First-principles data

Sr16Co7InNb8O48 (Fm-3m, no. 225) by r²SCAN+U, from the elastic constants → vL (polycrystal) 7.46 km s⁻¹, transverse elastic wave velocity vt of the polycrystalline material 4.33 km s⁻¹, θD from the elastic constants Cij 624 K
Ba3Sn2 (P4_32_12, no. 96) by r²SCAN+rVV10, from the elastic constants → vL (polycrystal) 3.09 km s⁻¹, transverse elastic wave velocity vt of the polycrystalline material 1.78 km s⁻¹, θD from the elastic constants Cij 172 K
Zr5Sb4 (P6_3/mcm, no. 193) by r²SCAN, from the elastic constants → vL (polycrystal) 4.81 km s⁻¹, transverse elastic wave velocity vt of the polycrystalline material 2.55 km s⁻¹, θD from the elastic constants Cij 300 K
CaMg2Bi2 (P-3m1, no. 164) by r²SCAN+rVV10, from the elastic constants → vL (polycrystal) 3.65 km s⁻¹, transverse elastic wave velocity vt of the polycrystalline material 2.18 km s⁻¹, θD from the elastic constants Cij 232 K